Calculated properties

With HSE06-D3//r2SCAN+rVV10, we obtain for GaMe3 adsorbed on Si(100)-(2×1), with one Cl on each dimer atom (coverage 0.85 per nm², reacted: split into GaC2H6Cl (with Cl from the surface, unbound) and CH3 (on Si), 1 Ga-C bond opened) (remark: not checked against measurements; other products may be lower) an energy change on reactive adsorption of the gas-phase molecule (negative if exothermic) of -1.21 eV.

Calculations on the MoOCl4/amorphous SiO2 adsorption system, dried surface with strained, exposed silicon and 1.4 free OH per nm² (coverage 0.69 per nm², reacted: its Mo on 1 O, its O on 1 Si, inserted into a surface bond, and in the surface 1 Si-O bond opened) with RPBE-D3//r2SCAN+rVV10 (remark: the same calculation in r2SCAN+rVV10 missed its lab check; one small patch, and a learned potential made the glass; the surface is metastable, as it has a lower form; other products may be lower) yield an energy change on reactive adsorption of the gas-phase molecule (negative if exothermic) of -1.10 eV.